First-principles data

At the LDA level, V2TiMoS8 (space group #25) shows a total magnetic moment per atom of 0.09 μ_B/atom. At the PBEsol level, calcite-type FeBO3 (space group R-3c) (+2% uniaxial strain along [0001]) shows a total magnetic moment per atom of 0.00 μ_B/atom. At the PBEsol level, Cr2Pd3Pt3 (space group #69) (magnetic moments reversed on every other (010) plane) shows a total magnetic moment per atom of 0.00 μ_B/atom. At the r2SCAN+rVV10 level, Cs2KMoF6 (space group #225) shows a total magnetic moment per atom of 0.30 μ_B/atom. Experimentally, unstrained MnCo2Al (Fm-3m) has a saturation moment per atom of 1 μB. According to PBEsol+SOC, MnCo2Al (space group Fm-3m) (-0.75% biaxial strain in the (001) plane) has a total magnetic moment per atom of 1.00 μ_B/atom. At the LDA+U level, LaCuF6 (space group #166) shows a total magnetic moment per atom of 0.25 μ_B/atom. At the mBEEF level, U3Si2C2 (space group #139) shows a total magnetic moment per atom of 0.75 μ_B/atom. According to PBE+U, Li4Eu4GaSn3 (space group #186) has a total magnetic moment per atom of 2.48 μ_B/atom. At the BEEF-vdW level, Ru5CoAl4 (space group #123) shows a total magnetic moment per atom of 0.27 μ_B/atom. At the PBEsol level, Pb3FeNb2O9 (space group #164) shows a total magnetic moment per atom of 0.27 μ_B/atom. At the HSE06 level, Ru2Co3Ag3 (space group #25) shows a total magnetic moment per atom of 1.27 μ_B/atom. According to r2SCAN, Fe2Ru9Cu (space group P4/mmm) (remark: doubtful) has a total magnetic moment per atom of 0.05 μ_B/atom. According to HISS, UCu2P2 (space group #164) ((10-10)-plane biaxial strain: +2.25%) has a total magnetic moment per atom of 0.40 μ_B/atom. At the OFR2 level, NiCo4Pd (space group #156) shows a total magnetic moment per atom of 1.29 μ_B/atom. According to r2SCAN, V2Au3Zn (space group P4/mmm) has a total magnetic moment per atom of 0.00 μ_B/atom. According to r2SCAN, LiTl2CoF6 (space group #15) has a total magnetic moment per atom of 0.00 μ_B/atom. At the r2SCAN level, TaTiMn4B2 (space group #38) (remark: doubtful) shows a total magnetic moment per atom of 1.09 μ_B/atom. At the vdW-DF2 level, PbNiC2O6 (space group #166) (external pressure of 5 GPa) shows a total magnetic moment per atom of 0.20 μ_B/atom. At the r2SCAN+rVV10 level, Ca2VInAl2S8 (space group P-42m) shows a total magnetic moment per atom of 0.14 μ_B/atom. At the PBEsol level, CoNi2Ga (space group #123) ((001)-plane biaxial strain: -2%) shows a total magnetic moment per atom of 0.44 μ_B/atom. According to r2SCAN+SOC, Co5Mo3 (space group #123) (remark: not the ground state) has a total magnetic moment per atom of 0.84 μ_B/atom. According to TPSSh, Fe2As2N3Br3 (space group #1) (lattice fixed to that of Fe2P2N3Br3) has a total magnetic moment per atom of 0.00 μ_B/atom. According to PBEsol, Mn2Ru5RhGa4 (space group #8) ((010)-plane biaxial strain: +3%) (remark: not the ground state) has a total magnetic moment per atom of 0.43 μ_B/atom. At the PBEsol level, K2Pd2CoS4 (space group #69) (ferromagnetic configuration) shows a total magnetic moment per atom of 0.11 μ_B/atom.